Simulation summary

With GGA-PBEsol, we obtain for La2Br4ICl (Amm2) (at 2 GPa) a volume of 28.6 Å³/atom.
Calculations on zircon-type ZrSiO4 ((110) in-plane biaxial strain of +1.5%) with LC-ωPBE yield a calculated smallest direct gap of 12.57 eV.
Calculations on AlBAs2 (P-4m2) (+0.75% biaxial strain in the (001) plane) with PET-MAD-S 1.6 (machine-learned potential) yield a volume of 18.2 Å³/atom.
With r²SCAN, we obtain for WP2 (C2/m) (+1.5% uniaxial strain along [100]) a density of states within about 0.2 eV of the Fermi level of 0.279 states/eV per atom, an energy relative to the unstrained cell of 3.923 meV/atom and a uniaxial stress, positive in tension of 5.561 GPa.
Calculations on monoclinic Zr2Nb2CN (P2/m) (cell parameters taken from Zr2Mo2CN) with SG4 yield a density of states within about 0.2 eV of the Fermi level of 0.600 states/eV per atom.
With WC, we obtain for trigonal Ge5Si2C (P3m1) (uniaxially strained by +1.5% along [11-20]) a density of states within about 0.2 eV of the Fermi level of 0.082 states/eV per atom.
With GGA-PBEsol, we obtain for La4PAsSb2 (P2/m) (+1% uniaxial strain along [001]) (remark: without LO-TO splitting) a top optical phonon of 206 cm-1.
With SevenNet-l3i5 (machine-learned potential), we obtain for cubic LaScF6 (Fm-3m) a bulk modulus of 90 GPa.